Simulation summary

[DFT-PBEsol] Sn3SiO8 (Immm): static dielectric constant = 14.7
[DFT-PBEsol] BaCd3F8 (Pm-3m): static dielectric constant = 9.3
[DFT-PBEsol] MgZn3Se4 (I-42m): static dielectric constant = 9.4
[DFT-PBEsol] α-caesium chloride, at 1.5 GPa: static dielectric constant = 7.0 [experiment: CsCl (Pm-3m) at ambient pressure: static permittivity 7.2 (infrared reflectivity oscillator fit)]
[DFT-PBEsol] RbKTe (F-43m): static dielectric constant = 6.1
[DFT-PBEsol] Cu2SiO3 (Cmc21): static dielectric constant = 8.4
[DFT (LDA)] NaCl-type barium monosulfide: static dielectric constant = 14.2 [experiment: static permittivity 11.3]
[DFT-PBEsol] dirubidium telluride (Rb2Te) (Fm-3m), on the lattice of K2Te: static dielectric constant = 5.2
[DFT-PBEsol] half-Heusler HfPtGe (F-43m): static dielectric constant = 20.2
[DFT-PBEsol] zincblende beryllium telluride, at 2 GPa: static dielectric constant = 8.6
[DFT-PBEsol] YScAl2N4 (R-3m): static dielectric constant = 34.4
[DFT-PBEsol] anatase titanium(IV) oxide: static dielectric constant = 48.6 [experiment: static permittivity 30 (anatase)]
[DFT (LDA)] Cs4ICl3 (Im-3m): static dielectric constant = 9.6
[DFT-PBEsol] CdPbSe2 (P-4m2) (remark: doubtful): static dielectric constant = 12.6
[DFT-PBEsol] Na5LiS3 (Imm2): static dielectric constant = 8.3
[DFT-PBE] K4ICl3 (Pm-3m): static dielectric constant = 8.2
[DFT-PBEsol] Sr4SeS3 (Pm-3m): static dielectric constant = 11.8
[DFT-PBEsol] NaPCO (R3m): static dielectric constant = 9.7
[DFT-PBEsol] Zn2SSe (P-4m2), +3% biaxial strain in the (001) plane: static dielectric constant = 10.1
[DFT-PBEsol] Li8Te3S (Pm-3m): static dielectric constant = 8.5
[DFT-PBEsol] Cd3PbF8 (Pm-3m): static dielectric constant = 10.9
[DFT-PBEsol] layered LiRhO2 (R-3m): static dielectric constant = 22.9
[DFT-PBEsol] LiMgN (F-43m): static dielectric constant = 10.2
[DFT-PBEsol] Li4IBr3 (Pm-3m) (remark: doubtful): static dielectric constant = 19.7